Simulation summary

Calculations on Sr4Pd5P5 in Cmcm with r2SCAN yield an imaginary part of the interband dielectric function at 0.5 eV of 40, an imaginary part of the interband dielectric function at 0.75 eV of 23, an imaginary part of the interband dielectric function at 1 eV of 15, an imaginary part of the interband dielectric function at 1.25 eV of 12, an imaginary part of the interband dielectric function at 1.5 eV of 10 and an imaginary part of the interband dielectric function at 2 eV of 8.6.